First-principles data

Q: What does r²SCAN give for CuHO₄P (space group R3̄) (evaluated at temperature T = 300 K)?
A: The 100 × τ_4ph⁻¹/τ_total⁻¹ for heat-carrying modes is 3 and the percentage of lattice thermal conductivity from wave-like tunnelling is 10.

Q: What does r²SCAN+U+rVV10 give for O₈S₂V (space group C2/m) (evaluated at temperature T = 300 K)?
A: The 100 × τ_4ph⁻¹/τ_total⁻¹ for heat-carrying modes is 22 and the percentage of lattice thermal conductivity from wave-like tunnelling is 8.

Q: What does r²SCAN+rVV10 give for ClDyH₂O₂ (space group P2₁/m) (evaluated at temperature T = 300 K)?
A: The 100 × τ_4ph⁻¹/τ_total⁻¹ for heat-carrying modes is 11 and the percentage of lattice thermal conductivity from wave-like tunnelling is 4.

Task: estimate the r²SCAN result for Ca3Al2Ge3O12 (space group Ia-3d) (at 300 K).
Answer: 100 × τ_4ph⁻¹/τ_total⁻¹ for heat-carrying modes 3 and percentage of lattice thermal conductivity from wave-like tunnelling 12